Calculations on indium at the silicon position (InSi) in Co$_{2}$ZrSi$_{2}$ (I4/mmm) (1 in every 10 substituted) with HSE06 yield a density of states within about 0.4 eV of the Fermi level of 0.313 states/eV per atom.